* polar o-phase (Pca21) HfO₂ (011) film with 5 layers of metal ions and vacuum on both sides, polar axis ∥ c, adsorbate-free: LDA on r²SCAN+rVV10 geometries (remark: not checked against measurements) bulk energy difference ΔE, parent phase minus monoclinic (P21/c) phase 48.6 meV per cation, vacuum level on the side the polarization points toward minus that on the opposite side -1.40 eV
* a free-standing (111) film of 2 cation layers cut from polar orthorhombic (Pca21) ZrO2, polar axis c, in-plane lattice relaxed, with areas as cut, bare, faces named by its polarization as cut: PBEsol on r²SCAN+rVV10 geometries (remark: not checked against measurements) bulk energy difference ΔE, parent phase minus monoclinic (P21/c) phase 52.3 meV per cation